DFT results

C15 SrRh2
functional: DFT-r2SCAN
lowest Γ-point phonon frequency excluding acoustic modes (imaginary reported as negative): 76.96 cm⁻¹

t-tellurium
functional: SevenNet-l3i5+D3(BJ) (machine-learned potential)
lowest Γ-point phonon frequency excluding acoustic modes (imaginary reported as negative): 56.90 cm⁻¹

NaFe2S4 (P2/m, #10)
functional: MACE-MPA-0 (machine-learned potential)
lowest Γ-point phonon frequency excluding acoustic modes (imaginary reported as negative): -104.1 cm⁻¹

Mn2FeCo9 (P4/mmm, #123)
functional: MEAM (force field)
lowest Γ-point phonon frequency excluding acoustic modes (imaginary reported as negative): 97.68 cm⁻¹

RuNiAl2 (P4/mmm, #123), +1.6% strain along the [001] axis, no transverse cell relaxation
functional: DFT-PBE
lowest Γ-point phonon frequency excluding acoustic modes (imaginary reported as negative): 154.2 cm⁻¹

AuAlSe2 (R3m, #160)
functional: PET-OMat-S (machine-learned potential)
lowest Γ-point phonon frequency excluding acoustic modes (imaginary reported as negative): 41.57 cm⁻¹

In2AlNSb2 (I-4m2)
functional: DFT (LDA)
lowest Γ-point phonon frequency excluding acoustic modes (imaginary reported as negative): 35.34 cm⁻¹

La2Au2MgSn (P3m1)
functional: DFT-PBE
lowest Γ-point phonon frequency excluding acoustic modes (imaginary reported as negative): 39.06 cm⁻¹